Simulation summary

With DFT (PBE), we obtain for a neutral vacant titanium site (site 1 of 3) in titanium vanadium oxide (Ti3VO8) [#6] (24-atom simulation cell) a net spin moment of the cell of 1.999 μB.
Calculations on SnGeSi [#8] with MACE-MPA-0 (machine-learned potential) yield an energy of formation of 0.1 eV per atom.
With r2SCAN meta-GGA, we obtain for the (110) surface of CsCl-type MgY (16.1 Å thick) (remark: doubtful: it includes the strain energy of another functional's geometry) a surface energy of 1.1 J/m².
With r2SCAN meta-GGA, we obtain for a neutral oxygen interstitial defect in TiSiC2 [#156] (36-atom simulation cell) a calculated widest gap near the Fermi level of 1.148 eV and a calculated gap between filled and empty levels of 1.148 eV.
With DFT (PBEsol), we obtain for the (110) surface of intermetallic ScNbGa2 [#123] (10.2 Å thick) a density of states within about 0.2 eV of the Fermi level of 0.727 states/eV per atom.
With DFT (PBE), we obtain for the (100) surface of LaSbTe [#129] (11.1 Å thick) a work function of 4.4 eV.
Calculations on the (111) surface of diamond cubic Si [Fd-3m] (9.5 Å film, hydrogen-capped) with HSE06@PBE yield an electron affinity of 3.4 eV.
Calculations on the (110) surface of lithium palladium antimonide (LiPd2Sb) [#225] (11.3 Å thick) with MACE-MPA-0 (machine-learned potential) yield a surface energy of 0.7 J/m².
Calculations on the (11-20) surface of ordered Hf0.5Ti0.5Si [#166] (5.7 Å thick) with DFT (PBEsol) yield a surface energy of 2.2 J/m².
Calculations on the (11-20) surface of ordered TaAs0.5P0.5 [#187] (8.3 Å thick) with DFT (PBEsol) yield a density of states within about 0.2 eV of the Fermi level of 0.471 states/eV per atom.
With PBE+D3(BJ), we obtain for a 2D sheet of vanadium tin sulfide (VSnS4) [#10] (2-layer slab) a work function of 6.0 eV.
With r2SCAN+D3(BJ), we obtain for ordered Al0.5Ga0.5Sb [#156] a calculated band gap of 0.4 eV.
Calculations on a neutral vacant antimony site in In2AlSbAs2 [#156] (24-atom simulation cell) with DFT (PBEsol) (remark: doubtful: the moment doesn't fit the electron count, so bands are partly filled on this k-mesh) yield a net spin moment of the cell of 0.666 μB and a largest spin moment on one atom of 0.065 μB.
Calculations on Sn substituting for As in Si3As4 [P-43m] (1 in 16) with MACE-MPA-0 (machine-learned potential) yield a substitution energy of 0.5 eV.
With DFT-LDA, we obtain for H substituting for C in Nb4CN3 [Cmm2] (1 in 4) (remark: doubtful: the average over energy may be far from the value at the Fermi level itself, and can even change the other way) a density of states within about 0.4 eV of the Fermi level of 0.327 states/eV per atom.
Calculations on GeSc2Te2S2 [#119] with PW91 (remark: doubtful: it includes the strain energy of another functional's geometry) yield an energy of mixing from GeSc2Te4 and GeSc2S4 in the I-4m2 structure of 125.0 meV/atom.